Simulation summary

| Formula | Symmetry | Case | Method | Result |
|---|---|---|---|---|
| Rb₂HfF₆ | P3̄m1 | (112̄0) slab, 9.1 Å slab | HSE06 hybrid DFT | theoretical energy gap 7.95 eV |
| Y₅Si₃ | P6₃/mcm | K substituting for Y (K_Y) (15-fold site), 1 of 20 replaced | HSE06 hybrid DFT | average DOS within approximately ±0.4 eV of the Fermi level 0.431 states/eV per atom |